Calculated properties

rhombohedral YAl(HF2)3F3 (R3) | r2SCAN meta-GGA | crystal density 2.87 g cm⁻³ | cohesion energy 4.65 eV per atom
orthorhombic CrVI6 (Fdd2) | r2SCAN+rVV10 | calculated band gap 0.37 eV
rhombohedral Zr2Mn3Si (R-3m) | r2SCAN meta-GGA | V/N 15.8 Å3/atom
orthorhombic Hf2ICl5 (Amm2) | r2SCAN+rVV10 | crystal density 4.79 g cm⁻³ | decomposition energy (negative if stable) 40 meV/atom | cohesion energy 4.52 eV per atom
monoclinic Li2NiF5 (Cm) | r2SCAN+U | ΔH_f -2.52 eV per atom
BaMg2 (Fd-3m) | r2SCAN meta-GGA | ΔH_f -0.08 eV per atom [experiment: BaMg2 (MgZn2 type (C14), P63/mmc): formation enthalpy -6.4 kJ/mol (298 K)]
cubic NpPd2 (Fd-3m) | GGA-PBE | calculated band gap 0.00 eV
PH4Cl (F-43m) | r2SCAN+D4 | V/N 15.0 Å3/atom
monoclinic Li2Sr2MnN4 (Cc) | r2SCAN meta-GGA | V/N 14.1 Å3/atom
K2LiNbO4 (Cmc21) | r2SCAN meta-GGA | ΔH_f -2.44 eV per atom
hexagonal CaBi3 (P6_3/mmc) | r2SCAN meta-GGA | V/N 31.4 Å3/atom
fluorite-type PrH2 | GGA-PBE (remark: 4f moments left out) | magnetic moment 0.00 Bohr magnetons per atom
Sr2Sc6O3 (I4/mmm) | r2SCAN meta-GGA | ΔH_f -1.30 eV per atom
orthorhombic AuAsTe (Pca2_1) | optB88-vdW | V/N 26.6 Å3/atom
orthorhombic AcCuS2 (Cmc2_1) | HSE06 hybrid DFT | calculated band gap 1.01 eV
monoclinic CsPd2AuSe4 (C2/m) | HSEsol | calculated minimum direct band gap 1.88 eV | crystal density 6.03 g cm⁻³
monoclinic BiHC2O6 (C2) | HSE06 hybrid DFT | calculated band gap 5.34 eV
LaVOS2 (Pnma) | r2SCAN meta-GGA | V/N 17.7 Å3/atom
β-ZrNCl | rev-vdW-DF2 | ΔH_f -2.02 eV per atom
Li2CoO3 (C2/m), double counting: following, kelvin: 600 | PBEsol+DMFT at 600 K | share of the density of states projected onto magnetic ions at the poorer edge of that gap 0.0 %
Mg2HgZnPo4 (I-4) | r2SCAN+rVV10 | V/N 35.4 Å3/atom
hexagonal CaHSBr (P6_3mc) | r2SCAN+rVV10 | crystal density 2.61 g cm⁻³ | decomposition energy (negative if stable) 29 meV/atom | cohesion energy 3.80 eV per atom
Ta3NiSe (Pmc21) | r2SCAN+rVV10 | calculated band gap 0.00 eV
tetragonal BaAu2Se2 (I4_1/amd) | r2SCAN+rVV10 | magnetic moment 0.00 Bohr magnetons per atom